Calculated properties

r2SCAN predicts that CaPt4P6 (space group C2/c, monoclinic) has an energy separation between the two highest valence bands of 0.22 eV.

r2SCAN predicts that LaZn3P3 (space group Pnma, orthorhombic) has an energy separation between the two highest valence bands of 0.00 eV.

r2SCAN+rVV10 gives K6HgSe4 (space group P63mc, hexagonal) an energy separation between the two highest valence bands of 0.08 eV.

r2SCAN gives SrSn(AsO4)2 (space group P-3) an energy separation between the two highest valence bands of 0.00 eV.

r2SCAN+rVV10 predicts that GeAs2Te4 (space group Pnma, orthorhombic) has an energy separation between the two highest valence bands of 0.02 eV.

r2SCAN+rVV10 predicts that KSbTe2S6 (space group R3) has an energy separation between the two highest valence bands of 0.28 eV.

r2SCAN gives cubic ZrOS an energy separation between the two highest valence bands of 0.00 eV.

r2SCAN predicts that CdZnSeS (space group P3m1, trigonal) has an energy separation between the two highest valence bands of 0.00 eV.

r2SCAN predicts that KRhAs2O7 (space group P-1) has an energy separation between the two highest valence bands of 0.07 eV.

r2SCAN+rVV10 predicts that KLiSnCl6 (space group P-31c, trigonal) has an energy separation between the two highest valence bands of 0.00 eV.

r2SCAN gives NaSm2CuS4 (space group Cmcm) an energy separation between the two highest valence bands of 0.04 eV.

r2SCAN+rVV10 gives C6H12N2O4Pd (space group P-1, triclinic) an energy separation between the two highest valence bands of 0.00 eV.

r2SCAN+rVV10 predicts that C18H26 (space group P-1, triclinic) has an energy separation between the two highest valence bands of 0.52 eV.

r2SCAN+rVV10 predicts that K2PbThTe4 (space group P2/m) has an energy separation between the two highest valence bands of 0.19 eV.

r2SCAN+rVV10 gives C11H7Cl3N2O (space group P-1, triclinic) an energy separation between the two highest valence bands of 0.02 eV.

r2SCAN+rVV10 gives Bi2SeS2 (space group Immm, orthorhombic) an energy separation between the two highest valence bands of 0.57 eV.

r2SCAN+rVV10 gives Sr3CaPa2P6 (space group C2/m, monoclinic) an energy separation between the two highest valence bands of 0.00 eV.

r2SCAN+rVV10 predicts that Sr5Bi2O2 (space group P4/mmm) has an energy separation between the two highest valence bands of 0.00 eV.

r2SCAN predicts that half-Heusler ScPdBi has an energy separation between the two highest valence bands of 0.00 eV.

r2SCAN gives BaRhF5 (space group P212121, orthorhombic) an energy separation between the two highest valence bands of 0.00 eV.

r2SCAN gives Li3CaReN3 (space group R-3, rhombohedral) an energy separation between the two highest valence bands of 0.20 eV.

r2SCAN gives In3O4F (space group Cc) an energy separation between the two highest valence bands of 0.00 eV.

r2SCAN predicts that burpalite (Na2CaZrSi2O7F2) has an energy separation between the two highest valence bands of 0.00 eV.

r2SCAN predicts that KAlMo2O8 (space group P-3m1, trigonal) has an energy separation between the two highest valence bands of 0.08 eV.